Computed values

When F₆IrNi [R3̄, No. 148] is calculated with r2SCAN+U, the minimum iridium–fluorine bond distance d_min is 1.94 Å and the minimum nickel–fluorine bond distance d_min is 2.00 Å. When conduction electrons in h-BN [P6₃/mmc, No. 194] is calculated with HSE06 + SOC, the Seebeck coefficient (1e+18 cm⁻³ doping, 900 K) is -628 μV/K, the Seebeck coefficient (1e+19 cm⁻³ doping, 900 K) is -430 μV/K, the Seebeck coefficient (1e+20 cm⁻³ doping, 900 K) is -240 μV/K and the Seebeck coefficient (1e+21 cm⁻³ doping, 900 K) is -97 μV/K. We ran DFT-r2SCAN on D011 Al₃Ni and found that its energy below which phonons contribute half of the electrical resistivity at 77 K is 19 meV. When YZnGe [P63/mmc] is calculated with DFT-r2SCAN, the ħω_p,a is 2.9 eV and the ħω_p,c is 2.1 eV.